Formula & Theory & Remark & Result \\
\hline
MgSe (100) on YCrO$_3$ (001) & r2SCAN+rVV10 & - & work per unit area to separate the interface into two free surfaces 1.06 J m⁻²; d$_{min}$ (film–substrate) 2.05 Å; interface dipole barrier 0.387 eV \\
P21/c Ag2SiS3(10-1) on P63mc ZnO(0001)A & r2SCAN+rVV10 & - & work per unit area to separate the interface into two free surfaces 1.09 J m⁻²; d$_{min}$ (film–substrate) 1.61 Å; interface dipole barrier 0.824 eV \\
IrF$_3$ (10-14) on RhF$_3$ (10-14), fit 3 & r2SCAN+rVV10 & - & work per unit area to separate the interface into two free surfaces 3.31 J m⁻²; d$_{min}$ (film–substrate) 1.99 Å; interface dipole barrier 0.191 eV \\
WSe$_2$ (0001) on MgAl$_2$C$_2$ (10-11), fit 3 & r2SCAN+rVV10 & - & work per unit area to separate the interface into two free surfaces 0.437 J m⁻²; d$_{min}$ (film–substrate) 2.81 Å; interface dipole barrier 0.207 eV \\
P-3m1 PtSe2(0001) on Im-3m W(111), fit 3 & r2SCAN+rVV10 & - & work per unit area to separate the interface into two free surfaces 2.21 J m⁻²; d$_{min}$ (film–substrate) 2.43 Å; interfacial contact potential 0.777 eV \\
RuAl (110) on Bi$_3$Se$_4$ (0001) & r2SCAN+rVV10 & - & work per unit area to separate the interface into two free surfaces 2.00 J m⁻²; d$_{min}$ (film–substrate) 2.44 Å; interfacial contact potential 0.122 eV \\
RhTe (10-10) on ZnGa$_2$O$_4$ (100), fit 2 & r2SCAN+rVV10 & this method failed a lab check: work of separation & work per unit area to separate the interface into two free surfaces 1.03 J m⁻² \\
Cmcm VB(010) on Cmcm CrB(010), fit 3 & r2SCAN+rVV10 & - & work per unit area to separate the interface into two free surfaces 8.35 J m⁻²; d$_{min}$ (film–substrate) 2.27 Å; interfacial contact potential 0.0250 eV \\
GaAs (110) on ThO$_2$ (110) & r2SCAN+rVV10 & - & work per unit area to separate the interface into two free surfaces 1.26 J m⁻²; d$_{min}$ (film–substrate) 1.95 Å; interface dipole barrier 2.92 eV \\
TiAl (101) on Ca$_3$PN (100), fit 3 & r2SCAN+rVV10 & this method failed a lab check: work of separation & work per unit area to separate the interface into two free surfaces 1.91 J m⁻² \\
I4/mmm TiGa3(101) on Fd-3m ZnAl2S4(111) & r2SCAN+rVV10 & this method failed a lab check: work of separation & work per unit area to separate the interface into two free surfaces 1.37 J m⁻² \\
P-3m1 CaCd2P2(0001) on F-43m CdS(111)A & r2SCAN+rVV10 & - & work per unit area to separate the interface into two free surfaces 0.995 J m⁻²; d$_{min}$ (film–substrate) 2.67 Å; interface dipole barrier -0.327 eV \\
Im-3m Na(100) on P4/mmm MnPt(001) & r2SCAN+rVV10 & - & work per unit area to separate the interface into two free surfaces 1.95 J m⁻²; d$_{min}$ (film–substrate) 2.87 Å; interfacial contact potential -2.49 eV \\
PdAs$_2$ (110) on NaH (100) & r2SCAN+rVV10 & this method failed a lab check: work of separation & work per unit area to separate the interface into two free surfaces 0.524 J m⁻² \\
RuO$_2$ (110) on Ca$_3$SnO (110) & r2SCAN+rVV10 & this method failed a lab check: work of separation & work per unit area to separate the interface into two free surfaces 2.55 J m⁻² \\
Pm-3m ScAl3(100) on P31c Ge3N4(10-10), fit 2 & r2SCAN+rVV10 & this method failed a lab check: work of separation & work per unit area to separate the interface into two free surfaces 2.58 J m⁻² \\